## Be₄CdSSe₄ (#44)
PET-MAD-S 1.6 (machine-learned potential) results
volume per atom: 18.6 Å³/atom

## Ru₂TiW (#123), biaxial ε_∥ = -1.5%, (001) plane
PBE results
volume per atom: 14.6 Å³/atom

## GeO₄Si (#5), biaxial ε_∥ = +1.5%, (001) plane
SevenNet-l3i5 (machine-learned potential) results
energy difference ΔE with respect to the unstrained lattice: 1.500 meV per atom
⟨σ_∥⟩ (tension positive): 0.966 GPa

## Cl₄Cs₆O (#167), +1% [0001] uniaxial strain
r2SCAN results
calculated E_gap: 2.52 eV

## Cd₄MgSe₂Te₄Zn (#156)
HSE06@PBE results
calculated lowest direct bandgap: 1.266 eV

## Cl₂Mg (#136), biaxial ε_∥ = +2%, (001) plane
PBE results
ε_⊥ (normal to the (001) plane): -1.375 %

## O₂PbRb₂ (#19)
PBEsol results
shear sound speed (polycrystalline): 1.493 km/s
Debye temperature from elastic constants: 169.5 K

## BiO₃Sc (#62), +3% [100] uniaxial strain
HSE06 results
calculated lowest direct bandgap: 3.933 eV